perovskite CaTiO3 with 6 Pb for Ca in 8 formula units, one quasi-random cell, stress-free, space group Pmm2 | r²SCAN+rVV10 (remark: not checked against measurements; functionals give different forms of the perovskite cell) | effective number of nearest neighbors around Ca: 7.8 | greatest distance of any Ca atom from its ideal site: 0.65 Å | average Ti bond length: 1.899 Å | min. Ti bond length: 1.757 Å | effective number of nearest neighbors around Ti: 4.7 | greatest distance of any Ti atom from its ideal site: 0.42 Å